At the r²SCAN level, Bi2RuZr3Hf3 (space group P-62m, no. 189) shows a density of 11.05 g/cm³, a mean distance to the nearest neighbour of 2.867 Å, a lattice constant a of 7.926 Å, a lattice constant c of 3.668 Å and a mean distance from the Ru site to its 6 nearest neighbours of 2.644 Å.